With PBEsol on HSE06 geometries, we obtain for vanadium on the Si site in 4H-carborundum (4H polytype, charge 0, spin 1/2, on the quasi-cubic site of Si, about Cs symmetry, nucleus: Si with 4 C at 1.87 to 1.90 Å, 3.07 Å from the atom with the most spin, mean of 2 alike) (remark: a mean over unlike nuclei or directions; not a gapped ground state in this method) a Voronoi spin population of the atom of 0.007 electrons. Calculations on P on In's site near the interface of Al2O3 on In-terminated InP(001) (3.0 Å into the InP from interface 1, the upper cation-terminated (001) face of InP against Al2O3, at a site bonded to 4 P) with HSE06 (remark: one site in one model; shallow levels aren't counted; includes a wider rearrangement of the stack) yield a lowest-energy charge state with the Fermi level at the InP valence band edge of 2 e and an equilibrium charge state with EF at the conduction band edge of InP of 0.00 e. With rev-vdW-DF2, we obtain for gaseous Cu4(C6H6F9O3P)4(O2CCF3)4 (C6H6F9O3P has SMILES FC(F)(F)COP(OCC(F)(F)F)OCC(F)(F)F) (from the crystal with space group C2/c, 2 formula units per primitive cell, an ordered model of a disordered crystal) a permanent dipole moment of 2.00 D, an average Cu-O bond distance of 2.098 Å and an average Cu-P bond distance of 2.117 Å. Calculations on the reaction [In(C₂H₈N₂)₂(H₂O)₂]³⁺ + C₂H₈N₂ ⇌ [In(C₂H₈N₂)₃]³⁺ + 2 H₂O in aqueous solution (ligand, in any protonation state: ethylenediamine) with LC-ωPBE-D3(BJ)/SMD//B3LYP-D4 with no outer waters (remark: the same calculation in ωB97M-V/SMD missed its lab check; the method's mean absolute error on like measurements is 10.4 log units) yield a log10 K_assoc at T = 25 °C of 15.2.